DFT results

Rh7Sn3B2 (space group Cmmm) | r2SCAN meta-GGA | ε″ (interband, 3 eV): 11 | ε″ (interband, 5 eV): 11
Y6MgIn5 (space group Cmmm) | r2SCAN meta-GGA | ε″ (interband, 0.5 eV): 15 | ε″ (interband, 0.75 eV): 15 | ε″ (interband, 1 eV): 27 | ε″ (interband, 1.25 eV): 38 | ε″ (interband, 1.5 eV): 38 | ε″ (interband, 2 eV): 24
WNiPt6 (space group I4/mmm) | r2SCAN meta-GGA | ε″ (interband, 3 eV): 18 | ε″ (interband, 5 eV): 6.2
KV4O10 (space group Cmcm) | r²SCAN+U | ε″ (interband, 0.5 eV): 0.00 | ε″ (interband, 0.75 eV): 0.00 | ε″ (interband, 1 eV): 0.94 | ε″ (interband, 1.25 eV): 4.2 | ε″ (interband, 1.5 eV): 1.8 | ε″ (interband, 2 eV): 0.42
ordered Hf2Sn0.5Si0.5 (space group P4/mcc) | r2SCAN meta-GGA | ε″ (interband, 3 eV): 13 | ε″ (interband, 5 eV): 8.5
TaWB3 (space group Cmcm) | r2SCAN meta-GGA | ε″ (interband, 3 eV): 12 | ε″ (interband, 5 eV): 10
LaPtGa2Si (space group I4mm) | r2SCAN meta-GGA | ε″ (interband, 0.5 eV): 26 | ε″ (interband, 0.75 eV): 47 | ε″ (interband, 1 eV): 39 | ε″ (interband, 1.25 eV): 28 | ε″ (interband, 1.5 eV): 27 | ε″ (interband, 2 eV): 23
Y2Ni2Si2C (space group C2/m) | r2SCAN meta-GGA | ε″ (interband, 0.5 eV): 52 | ε″ (interband, 0.75 eV): 33 | ε″ (interband, 1 eV): 25 | ε″ (interband, 1.25 eV): 20 | ε″ (interband, 1.5 eV): 14 | ε″ (interband, 2 eV): 12
AgZn3Al (space group Cm) | r2SCAN meta-GGA | ε″ (interband, 3 eV): 13 | ε″ (interband, 5 eV): 2.2
Sr2PtSn3 (space group Cm) | r2SCAN meta-GGA | ε″ (interband, 0.5 eV): 34 | ε″ (interband, 0.75 eV): 31 | ε″ (interband, 1 eV): 36 | ε″ (interband, 1.25 eV): 26 | ε″ (interband, 1.5 eV): 21 | ε″ (interband, 2 eV): 23
Y2Pd4CuGa3 (space group P-4m2) | r2SCAN meta-GGA | ε″ (interband, 0.5 eV): 98 | ε″ (interband, 0.75 eV): 55 | ε″ (interband, 1 eV): 40 | ε″ (interband, 1.25 eV): 27 | ε″ (interband, 1.5 eV): 18 | ε″ (interband, 2 eV): 11
CaY2Pd9 (space group P4/mmm) | r2SCAN meta-GGA | ε″ (interband, 0.5 eV): 17 | ε″ (interband, 0.75 eV): 5.3 | ε″ (interband, 1 eV): 5.9 | ε″ (interband, 1.25 eV): 17 | ε″ (interband, 1.5 eV): 16 | ε″ (interband, 2 eV): 13
Cu4Au5Al (space group P4/mmm) | r2SCAN meta-GGA | ε″ (interband, 3 eV): 7.4 | ε″ (interband, 5 eV): 4.8
Sc3RuPd2Ge3 (space group Amm2) | r2SCAN meta-GGA | ε″ (interband, 0.5 eV): 50 | ε″ (interband, 0.75 eV): 28 | ε″ (interband, 1 eV): 23 | ε″ (interband, 1.25 eV): 16 | ε″ (interband, 1.5 eV): 15 | ε″ (interband, 2 eV): 18
CaYAgIn (space group F-43m) | r2SCAN meta-GGA | ε″ (interband, 0.5 eV): 52 | ε″ (interband, 0.75 eV): 28 | ε″ (interband, 1 eV): 21 | ε″ (interband, 1.25 eV): 11 | ε″ (interband, 1.5 eV): 7.4 | ε″ (interband, 2 eV): 13
Sn6SeS5 (space group C2/m) | r²SCAN+rVV10 | ε″ (interband, 0.5 eV): 19 | ε″ (interband, 0.75 eV): 15 | ε″ (interband, 1 eV): 16 | ε″ (interband, 1.25 eV): 19 | ε″ (interband, 1.5 eV): 22 | ε″ (interband, 2 eV): 29